single layer of NbOI₂-type NbOBr₂, at +4% strain along the halogen-bridged axis with the other axis held, relaxed from a polar start; r²SCAN+rVV10 (remark: not checked against measurements); lattice constant along the metal-oxygen chain axis: 3.869 Å; lattice constant along the halogen-bridged axis: 7.279 Å; vertical centre-to-centre distance between the highest and lowest atoms: 4.15 Å; metal dimerization (long minus short metal-metal distance across the halogen bridges): 1.088 Å; 2D in-plane polarisation: 121 pC/m; metal-ion effective charge averaged over its polar off-centering: 9.8 e